{"compound": "ZrScPd16", "space_group": "C2/m", "method": "DFT-HSE06", "remark": "doubtful: it includes the strain energy of another functional's geometry", "energy relative to the composition-weighted average of ScPd8 and ZrPd8 in their I4/mmm forms [meV/atom]": -0.289}